harmonic transition-state theory on optB88-vdW//rev-vdW-DF2 gives the reaction TiCpCl3* → Ti(cyclo[CCHCHCHCH])Cl3* + H* on Al-terminated γ-TiAl(110) precovered with 6.6 H per nm² (1.37 nm² cell) (remark: the same calculation in rev-vdW-DF2 missed its lab check on clean surfaces' barriers; the layer has a lower arrangement that the search missed; counts from the reactant's rearranged layer; the top may be too high, as its layer is in a higher form than the reactant's; may be too fast, as any rise to the separated fragments isn't counted) a base-10 logarithm of the reaction probability per incident gas molecule at 300 °C, if not blocked by the layer of -0.1. harmonic transition-state theory on RPBE//rev-vdW-DF2 gives the reaction Ru(hfac)2(CO)2* → Ru(hfac)2(CO)* + CO* on Ru(0001) precovered with 5.0 H per nm² (1.59 nm² cell, hfac: hexafluoroacetylacetonate) (remark: the search may have missed a lower arrangement of the layer; any barrier to entering the layer is left out; may be too fast, as any rise to the separated fragments isn't counted) a base-10 logarithm of the reaction probability per incident gas molecule at 300 °C, if not blocked by the layer of -20.2. harmonic transition-state theory on RPBE//rev-vdW-DF2 gives Si2Cl6* dissociation to SiCl2SiCl3* + Cl* over Si-precovered, Si-terminated Mo3Si(110) (8.9 adatoms/nm²) (1.35 nm² cell) (remark: the saddle is mainly another motion than the bond's breaking; may be too fast, as any rise to the separated fragments isn't counted) a log10 of the reactive sticking probability at 300 °C of -16.1. harmonic transition-state theory on optB88-vdW//rev-vdW-DF2 predicts that Ta(CH3)3Cl2* dissociation to Ta(CH3)2Cl2* and CH3* on the Si-terminated TaSi2(10-12) surface at a precoverage of 7.9 Cl nm⁻² (1.53 nm² cell) (remark: the same calculation in rev-vdW-DF2 missed its lab check on clean surfaces' barriers; the surface itself rearranges; counts from the reactant's rearranged layer; the top may be too high, as its layer is in a higher form than the reactant's; may include a further rebuilding of the surface; DFT didn't follow the whole path; may be too fast, as any rise to the separated fragments isn't counted) has a base-10 logarithm of the reaction probability per incident gas molecule at 300 °C, if not blocked by the layer of -9.4.